Calculated properties

Fe$_{5}$Rh (space group C2/m), (100) facet, 12.9 Å thick film by DFT (PBEsol) -> surface energy 2.84 J/m²